Computed values

At the ωB97M-V/SMD//B3LYP-D4 level, the aqueous-phase reaction of OH⁻ with the hydrogen-terminated Si10 cage that cleaves the SiF-Si bond at a corner representing the (111) surface (3 extra explicit H2O, [etchant] = 1 M, associative pathway) (remark: this method missed its lab check) shows a Gibbs energy barrier at 25 °C (largest rise from the reactants or any minimum reached first) of 49.0 kJ/mol, a log10 of the Eyring rate per bond in s⁻¹ (25 °C, 1 mol/L of etchant) of 4.2 and a log10 of the second-order Eyring rate constant per bond in L mol⁻¹ s⁻¹ (25 °C, dilute limit) of 4.2.
At the r2SCAN-D4/SMD//B3LYP-D4 level, the aqueous cleavage of the Ge-Si bond of GeH3-SiH3 (a cluster model of SiGe) by F⁻ (3 further explicit waters, etchant at 1 mol/L, direct path with no adduct) (remark: this method missed its lab check; ωB97M-V's barriers for Ge and SiGe are far above those from measured etch rates) shows a Gibbs energy barrier at 25 °C (largest rise from the reactants or any minimum reached first) of 164.2 kJ/mol and a log10 of the Eyring rate per bond in s⁻¹ (25 °C, 1 mol/L of etchant) of -16.0.
At the ωB97M-V/SMD//B3LYP-D4 level, the aqueous cleavage of the Si-H bond of Si(AsH2)(SiH3)(OH)-H (a cluster model of silicon with arsenic) by HF2⁻ (3 extra explicit H2O, [etchant] = 1 M, associative pathway) (remark: this method missed its lab check) shows a Gibbs energy barrier at 25 °C (largest rise from the reactants or any minimum reached first) of 57.1 kJ/mol, a log10 of the Eyring rate per bond in s⁻¹ (25 °C, 1 mol/L of etchant) of 2.8 and a log10 of the second-order Eyring rate constant per bond in L mol⁻¹ s⁻¹ (25 °C, dilute limit) of 2.8.
At the DLPNO-CCSD(T)/CBS//B3LYP-D4 plus ωB97M-V/SMD solvation level, Ga-P bond breaking by H2O in the water-solvated Ga(OH)₂(H₂O)-PH₂ cluster model of GaP (1 further explicit water, in pure water, hydrolysis) (remark: this method missed its lab check; the metal has fewer neighbors than in many solids, so may react far more easily than its film; the metal may hold too few waters; ωB97M-V's barriers on metals are below measured ones) shows a Gibbs energy barrier at 25 °C (largest rise from the reactants or any minimum reached first) of 81.2 kJ/mol and a log10 of the Eyring rate per bond in s⁻¹ (25 °C, in pure water) of -1.4.
At the PBE0-D3(BJ)/SMD//B3LYP-D4 level, the aqueous cleavage of the Si-O bond of Si(OH)-O at a bridgehead of the cage Si(OSiH2O)3SiH (a cluster model of SiO2) by OH⁻ (3 extra explicit H2O, [etchant] = 1 M, associative pathway) (remark: this method missed its lab check) shows a Gibbs energy barrier at 25 °C (largest rise from the reactants or any minimum reached first) of 64.8 kJ/mol and a log10 of the Eyring rate per bond in s⁻¹ (25 °C, 1 mol/L of etchant) of 1.4.
According to PBE0-D3(BJ)/SMD//B3LYP-D4, the Si–N scission reaction between F⁻ and a water-solvated silicon nitride cluster (Si(NH₂)F₂-NHSiH₃) (3 extra explicit H2O, [etchant] = 1 M, associative pathway) (remark: this method missed its lab check; ωB97M-V's Si-N barriers are far below those from measured etch rates) has a Gibbs energy barrier at 25 °C (largest rise from the reactants or any minimum reached first, even off the path) of 60.9 kJ/mol and a log10 of the Eyring rate per bond in s⁻¹ (25 °C, 1 mol/L of etchant) of 2.1.
According to r2SCAN-D4/SMD//B3LYP-D4, the Si–N bond-breaking reaction of Si(OH)₃-N(SiH₃)₂ (a cluster representing silicon nitride) with F⁻ and NH₄⁺ in water (associative mechanism, 3 additional explicit waters, preformed etchant complex at 1 mol/L) (remark: this method missed its lab check; ωB97M-V's Si-N barriers are far below those from measured etch rates) has a Gibbs energy barrier at 25 °C (largest rise from the reactants or any minimum reached first) of 48.8 kJ/mol and a log10 of the Eyring rate per bond in s⁻¹ (25 °C, 1 mol/L of preassociated etchant) of 4.2.
At the ωB97M-V/SMD//B3LYP-D4 level, the aqueous cleavage of the Si-O bond of Si(CH3)(OH)2-OH (a cluster model of a low-k organosilicate) by HF2⁻ (3 further explicit waters, etchant at 1 mol/L, an alternative to the lowest path found, associative path) (remark: this method missed its lab check) shows a Gibbs energy barrier at 25 °C (largest rise from the reactants or any minimum reached first) of 64.0 kJ/mol.
According to ωB97M-V/C-PCM//B3LYP-D4, the aqueous cleavage of the Si-N bond of Si(NH2)2F-NHSiH3 (a cluster model of silicon nitride) by NH2OH (by its O) (3 additional explicit waters, etchant concentration 1 mol/L, associative mechanism, alternative to the lowest-energy path located) (remark: this method missed its lab check; ωB97M-V's Si-N barriers are far below those from measured etch rates) has a Gibbs energy barrier at 25 °C (largest rise from the reactants or any minimum reached first) of 67.5 kJ/mol.
At the ωB97M-V/C-PCM//B3LYP-D4 level, the aqueous cleavage of the Si-O bond of SiF3-OSO2OH (a cluster model of SiO2 in sulfuric acid) by HF (3 extra explicit H2O, [etchant] = 1 M, associative pathway) (remark: this method missed its lab check) shows a Gibbs energy barrier at 25 °C (largest rise from the reactants or any minimum reached first) of 28.6 kJ/mol and a log10 of the Eyring rate per bond in s⁻¹ (25 °C, 1 mol/L of etchant) of 7.8.
At the ωB97M-V/C-PCM//B3LYP-D4 level, the aqueous cleavage of the Ge-H bond of GeH(GeH3)2-H (a cluster model of germanium) by NH2O⁻ (3 further explicit waters, etchant at 1 mol/L, direct path with no adduct) (remark: this method missed its lab check; ωB97M-V's barriers for Ge and SiGe are far above those from measured etch rates) shows a Gibbs energy barrier at 25 °C (largest rise from the reactants or any minimum reached first) of 119.1 kJ/mol and a log10 of the Eyring rate per bond in s⁻¹ (25 °C, 1 mol/L of etchant) of -8.1.
At the PBE0-D3(BJ)/SMD//B3LYP-D4 level, the reaction of H₃PO₄ with Ga(OH)₂(H₂O)–SbH₂ (model compound for GaSb) that cleaves the Ga–Sb linkage in aqueous solution (1 M etchant, 3 more waters treated explicitly, bond from the metal to the incoming group forms first) (remark: this method missed its lab check; the metal has fewer neighbors than in many solids, so may react far more easily than its film; the metal may hold too few waters; ωB97M-V's barriers on metals are below measured ones) shows a Gibbs energy barrier at 25 °C (largest rise from the reactants or any minimum reached first) of 82.7 kJ/mol and a log10 of the Eyring rate per bond in s⁻¹ (25 °C, 1 mol/L of etchant) of -1.7.